PBEsol run on zirconium nitride [Fm-3m], randomly distributed substitutional W on Zr sites, 24% of Zr sites, equivalent to 12.0 per 100 total lattice sites finished: N(EF) = 0.31 states/(eV atom)
r2SCAN on r2SCAN+rVV10 geometries run on clean Rh(111) surface, O atom (bonded to 3 Rh of the surface) of the adsorbed product of the step OMe* → O* + CH3* (earlier: OMe is adsorbed alone), 1.01 nm⁻² coverage (remark: the product may have lower forms) finished: ground-state Bader charge of O = -0.76 e, QTAIM charge of O in the presence of the core hole, including the hole's charge = -0.62 e, core-hole-induced increase in the adsorbate's Bader electron count (overestimates CT) = 0.88
r2SCAN+rVV10 run on vitreous La2Si2O7, reaction Si-O + H2 → Si-H + H-O of one molecule with one Si-O bond, for one 1.63 Å Si–O bond chosen for a low-energy transition state, attacked Si bonded to 4 O, leaving O bonded to 1 Si and 2 La at 99° and 124° to that bond (remark: this method missed its lab check on reaction energies; a learned potential made the glass; other bonds change too; the search is unsure in glasses with a metal; includes a lasting rearrangement of the glass) finished: reaction free energy (25 °C, 1 bar of each gas) = 1.05 eV, reaction free energy (400 °C, 1 bar of each gas) = 1.53 eV, reaction free energy (900 °C, 1 bar of each gas) = 2.17 eV
harmonic transition-state theory on rev-vdW-DF2 run on elementary step AlH(CH3)2* → Al(CH3)2* + H* on RhAl(110) (Al/Rh termination, Cl precoverage 5.9 nm⁻²), A = 1.01 nm² (remark: this method missed its lab check on clean surfaces' barriers; a bond is so stretched that an adsorbate may be little more than its pieces; the layer rearranges into a higher form than its reference, and a lower one may exist; it may split as it lands) finished: log10 of the forward rate constant in s⁻¹ at 200 °C = 12.8, log10 of the forward rate constant in s⁻¹ at 300 °C = 12.8, log10 of the forward rate constant in s⁻¹ at 400 °C = 12.9
r2SCAN+rVV10 run on amorphous La2Hf2O7, reaction Hf-O + NH3 → Hf-NH2 + H-O of one molecule with one Hf-O bond, at one typical bond (remark: barely checked against measurements; a learned potential made the glass; probably about 0.2 eV too low, to judge by coupled cluster on molecules; the search is unsure in glasses with a metal; the attacked bond doesn't fully break) finished: energy of the transition state with respect to the separated reactants (free molecule and glass) = 2.18 eV
r2SCAN ΔSCF run on amorphous phase of In-Ga-Zn-O with 1:1:2 cation stoichiometry, In atom (with a share of the trapped electrons; neighbours O at 2.11 and 2.16 Å; nearest metal Ga at 3.18 Å; 2.97 Å from the defect) at interstitial H (charge -1; as a hydroxyl; nearest metals Ga at 2.3 Å, Zn at 2.4 Å, In at 3.0 Å, Ga at 3.1 Å and In at 3.1 Å) (remark: not checked against measurements; a learned potential made the glass; it may ionize in a larger cell; metals trap two of the electrons, and in HSE06 such forms are almost never as stable as charge +1; without the cell's charged background, about 0.2 eV higher per unit of positive charge) finished: indium 3d core-level binding energy minus its mean value in the film without defects = -0.80 eV
r2SCAN with semicore states run on amorphous phase of In-Ga-Zn-O with 1:4:1 cation stoichiometry, Ga atom (bonded to 4 O at 1.81 to 1.88 Å) (the higher in coupling of 2 such), defect-free quenched configuration #4 (remark: such values missed their lab check; a learned potential made the glass) finished: NQCC C_Q for Ga-71 = 25.6 MHz
HSE06-D3(BJ)//r2SCAN+rVV10 with a ωB97M-V cluster correction run on β-Si3N4(0001) (NH2: 6.0/nm², NH: 6.0/nm²), reaction N-H* + Zr(MeCp)2Me(OMe) → N-Zr(MeCp)2(OMe)* + CH4 (first ligand exchange), simulation cell of area 1.50 nm² (remark: not checked against measurements) finished: binding energy of the reactant to the surface (negative if bound) = -0.82 eV, reaction energy from separated reactants to separated products = -1.17 eV, reaction energy from isolated reactants to adsorbed products (before desorption) = -1.36 eV, gaseous product desorption energy = 0.19 eV
HSE06 run on S3 Se1 Zn4 [P-43m], As_i center, alloy with an ordered atomic arrangement (remark: a lower state may be missing; the guest may have taken a host atom's site; this method missed its lab check) finished: most positive stable charge = 3 e
binary-encounter-Bethe (BEB) theory on G0W0 levels//ωB97X-D3(BJ) run on gaseous ZnI, name: zinc monoiodide (remark: this method missed its lab check) finished: maximum total electron-impact ionization cross section = 9.26 Å²
r2SCAN+rVV10 run on pristine (110) facet of rutile-phase SnO2, etch step Br2(g) → Br (on 1 O) + Br (on 1 Sn) (Br2 breaking its Br-Br bond), in-plane cell area of 1.29 nm² (remark: not checked against measurements; sensitive to the slab's thickness) finished: adsorption energy ΔE_ads of the unreacted species (more negative = more strongly bound) = -1.10 eV, ΔE (separated reactants → product) = -1.25 eV
HSE06 run on HfSiO4 [I41/amd], F on O's site next to P on Si's site, in its lowest form at each charge (remark: not checked against measurements) finished: relaxation volume ΔV_rel of the 0 charge state = 2.3 Å^3, dE_f/dε for biaxial strain in the (001) plane, tension positive, q = 0 = 9 meV/%, rate of change of the formation energy with uniaxial-stress tensile strain along [100], q = 0, lowest value over orientations = -11 meV/%, strain derivative of the defect formation energy for uniaxial stress along [100] (tensile strain positive), charge state 0, maximum over defect orientations = 19 meV/%
r2SCAN run on θ-CuAl2(001) (Al-terminated)/WC-type TaN(0001) (N-terminated) CSL interface with Co in place of Cu, substitution at the most open Cu site, coverage one solute per 1.08 nm², 3 and 15 surface cells matched, relative rotation 15°, TaN strained 0.1% and -3.7% (remark: not checked against measurements; an idealized interface, with no sites tried inside the TaN) finished: E_seg relative to a substitutional site in bulk CuAl2 (negative if bound) = 0.48 eV
HSE06 run on wurtzite aluminum nitride [P63mc], (Mg_Al–V_Al) defect complex, charge 0, spin 1, about Cs symmetry, nucleus: Mg with 4 N at 2.01 to 2.06 Å, part of the defect, 3.11 Å from the atom with the most spin (remark: the ground state is unsure; may be spin-contaminated; the isotropic part lacks core polarization) finished: ²⁵Mg principal hyperfine coupling constant of smallest magnitude = -1.29 MHz, magnesium-25 hyperfine interaction along the principal axis of second-strongest coupling = -1.88 MHz, ²⁵Mg principal hyperfine coupling constant of largest magnitude = -2.17 MHz
LAK with a full core hole on r2SCAN geometries run on amorphous phase of In-Ga-Zn-O with 1:3:2 cation stoichiometry, O atom (neighbours Ga at 1.84 Å (which has 4 O), Ga at 1.88 Å (4 O), Ga at 1.98 Å (5 O), In at 2.53 Å (6 O); 2.4 Å from the defect) at an O vacancy (charge +2; the missing O was bonded to 1 In, 2 Ga and 1 Zn; nearest metals In at 2.1 Å, Zn at 2.3 Å, Ga at 2.4 Å, Ga at 2.4 Å and In at 2.8 Å), broadening width 1 eV, energies corrected to reproduce the experimental peak in ZnO (remark: not checked against measurements; a learned potential made the glass) finished: X-ray absorption cross-section σ at O K-edge peak 1 of 3 = 1.32 Mb, σ_abs at O K-edge peak 2 of 3 = 0.98 Mb, photoabsorption cross-section σ at the 3rd of 3 O K-edge peaks = 0.63 Mb
PBE0-D3(BJ) on r2SCAN+rVV10 geometries run on Si36O75H6 model of amorphous SiO2 with a 1:6 OH-to-Si ratio, reaction Si-OH + H2S → Si-SH + H2O of one molecule with one Si-OH bond, at one typical 1.62 Å bond of the attacked SiO4 unit, leaving O attached to 1 H and 1 Si, its other bond at 114° to this one (remark: the glass is a bond-switching model; the highest of 2 saddles) finished: computed transition-state band gap at Γ = 5.79 eV